DFT results

HfTi4N4 (space group I4/m) | r2SCAN, for the best-conducting or the mean polarisation (remark: above a zero of ε1 at 1.07 eV that is too damped to count) | energy of the lowest-lying plasmon mode for the most conducting or the mean polarization 12.48 eV
Zr₄N (space group Cmce) | r2SCAN, for the best-conducting or the mean polarisation (remark: above a zero of ε1 at 0.28 eV that is too damped to count) | energy of the lowest-lying plasmon mode for the most conducting or the mean polarization 16.36 eV
ScHfSi₂ (space group Amm2) | r2SCAN, for the best-conducting or the mean polarisation (remark: above a zero of ε1 at 1.65 eV that is too damped to count) | energy of the lowest-lying plasmon mode for the most conducting or the mean polarization 17.67 eV
TaNb3Ga2C2 (space group P3m1) | r2SCAN, for the best-conducting or the mean polarisation (remark: above a zero of ε1 at 1.61 eV that is too damped to count) | energy of the lowest-lying plasmon mode for the most conducting or the mean polarization 21.00 eV
CdI2-type TiTe₂ | r2SCAN+D4, for the best-conducting or the mean polarisation (remark: above a zero of ε1 at 0.47 eV that is too damped to count) | energy of the lowest-lying plasmon mode for the most conducting or the mean polarization 17.64 eV
Ca₃Ag₂Ge (space group P-3m1) | r2SCAN, for the best-conducting or the mean polarisation (remark: above a zero of ε1 at 0.71 eV that is too damped to count) | energy of the lowest-lying plasmon mode for the most conducting or the mean polarization 11.25 eV
ZnAl₅ (space group P-3m1) | r2SCAN, for the best-conducting or the mean polarisation | energy of the lowest-lying plasmon mode for the most conducting or the mean polarization 15.55 eV
MgNi₄Zn₈ (space group I4/mmm) | r2SCAN, for the best-conducting or the mean polarisation | energy of the lowest-lying plasmon mode for the most conducting or the mean polarization 12.88 eV
HfTaN (space group P4/nmm), wavelength: 555, thickness: 200 | PBEsol, for the best-conducting or the mean polarisation (remark: above a zero of ε1 at 2.74 eV that is too damped to count) | energy of the lowest-lying plasmon mode for the most conducting or the mean polarization 19.21 eV
HfTiSb (space group I4/mmm) | r2SCAN, for the best-conducting or the mean polarisation (remark: above a zero of ε1 at 0.91 eV that is too damped to count) | energy of the lowest-lying plasmon mode for the most conducting or the mean polarization 17.46 eV
L10 MnGa (space group P4/mmm) | r2SCAN, for the best-conducting or the mean polarisation (remark: above a zero of ε1 at 0.54 eV that is too damped to count) | energy of the lowest-lying plasmon mode for the most conducting or the mean polarization 16.27 eV
Sc₂Te (space group Pnma) | r2SCAN, for the best-conducting or the mean polarisation (remark: above a zero of ε1 at 0.64 eV that is too damped to count) | energy of the lowest-lying plasmon mode for the most conducting or the mean polarization 15.89 eV
Mg₃Au₂In (space group P-3m1) | r2SCAN, for the best-conducting or the mean polarisation | energy of the lowest-lying plasmon mode for the most conducting or the mean polarization 11.70 eV
Sr5Hg2 (space group C2/c) | r2SCAN, for the best-conducting or the mean polarisation | energy of the lowest-lying plasmon mode for the most conducting or the mean polarization 4.11 eV
alpha2-Ti₃Al, wavelength: 633, thickness: 10 | PBEsol, for the best-conducting or the mean polarisation (remark: above a zero of ε1 at 1.59 eV that is too damped to count) | energy of the lowest-lying plasmon mode for the most conducting or the mean polarization 16.05 eV
MgZrBi (space group P4/nmm) | r2SCAN, for the best-conducting or the mean polarisation (remark: above a zero of ε1 at 0.76 eV that is too damped to count) | energy of the lowest-lying plasmon mode for the most conducting or the mean polarization 15.41 eV
Ir₃Se₈ (space group R-3) | r2SCAN, for the best-conducting or the mean polarisation (remark: above a zero of ε1 at 0.59 eV that is too damped to count) | energy of the lowest-lying plasmon mode for the most conducting or the mean polarization 22.22 eV
ThAuSi (space group P-6m2) | r2SCAN, for the best-conducting or the mean polarisation (remark: above a zero of ε1 at 0.66 eV that is too damped to count) | energy of the lowest-lying plasmon mode for the most conducting or the mean polarization 15.00 eV
Nd₂Zn₆Ge₃ (space group P-62m), wavelength: 918, thickness: 10 | r2SCAN, for the best-conducting or the mean polarisation (remark: above a zero of ε1 at 0.32 eV that is too damped to count) | energy of the lowest-lying plasmon mode for the most conducting or the mean polarization 14.35 eV
Zr₄CuAl (space group P-6m2) | r2SCAN, for the best-conducting or the mean polarisation (remark: above a zero of ε1 at 0.43 eV that is too damped to count) | energy of the lowest-lying plasmon mode for the most conducting or the mean polarization 14.99 eV
Ti₃TaAl₂C₂ (space group P3m1) | r2SCAN, for the best-conducting or the mean polarisation (remark: above a zero of ε1 at 0.80 eV that is too damped to count) | energy of the lowest-lying plasmon mode for the most conducting or the mean polarization 17.34 eV
HoNiCu4 (space group P-6m2), wavelength: 555, thickness: 200 | PBEsol, for the best-conducting or the mean polarisation (remark: above a zero of ε1 at 7.04 eV that is too damped to count) | energy of the lowest-lying plasmon mode for the most conducting or the mean polarization 12.68 eV
Mg₂IrAl (space group P6₃/mmc) | r2SCAN, for the best-conducting or the mean polarisation (remark: above a zero of ε1 at 1.89 eV that is too damped to count) | energy of the lowest-lying plasmon mode for the most conducting or the mean polarization 4.17 eV
SmCo2B2 (space group I4/mmm) | r2SCAN+rVV10, for the best-conducting or the mean polarisation (remark: above a zero of ε1 at 0.83 eV that is too damped to count) | energy of the lowest-lying plasmon mode for the most conducting or the mean polarization 14.44 eV
NiCuAl (space group P4mm) | r2SCAN, for the best-conducting or the mean polarisation (remark: above a zero of ε1 at 3.72 eV that is too damped to count) | energy of the lowest-lying plasmon mode for the most conducting or the mean polarization 16.63 eV
BaPtGe3 (space group I4mm) | r2SCAN, for the best-conducting or the mean polarisation (remark: above a zero of ε1 at 2.08 eV that is too damped to count) | energy of the lowest-lying plasmon mode for the most conducting or the mean polarization 12.93 eV
Hf₄IrTl (space group P4/mmm) | r2SCAN, for the best-conducting or the mean polarisation (remark: above a zero of ε1 at 1.18 eV that is too damped to count) | energy of the lowest-lying plasmon mode for the most conducting or the mean polarization 16.63 eV
ScOsGe (space group P-62m) | r2SCAN, for the best-conducting or the mean polarisation (remark: above a zero of ε1 at 0.79 eV that is too damped to count) | energy of the lowest-lying plasmon mode for the most conducting or the mean polarization 19.69 eV
MnCoGa (space group I4mm) | r2SCAN, for the best-conducting or the mean polarisation (remark: above a zero of ε1 at 1.22 eV that is too damped to count) | energy of the lowest-lying plasmon mode for the most conducting or the mean polarization 16.53 eV
Ho₅S₇ (space group C2/m) | r2SCAN, for the best-conducting or the mean polarisation | energy of the lowest-lying plasmon mode for the most conducting or the mean polarization 1.27 eV